## reaction Ru(cymene)(tmm)* → Ru(tmm)* + cymene* on Ru(0001), cymene: p-cymene, tmm: trimethylenemethane
rev-vdW-DF2 results
remark: DFT didn't follow the whole path; the saddle is mainly another motion than the bond's breaking
Ru-C separation at the saddle point for the dissociating bond: 2.23 Å
rigid-slab imaginary frequency at the first-order saddle point, given as a positive number: 69 cm^-1
total net Bader charge of the adsorbed species in the TS geometry: -0.21 e
ZPE(TS) − ZPE(reactant state): -0.07 eV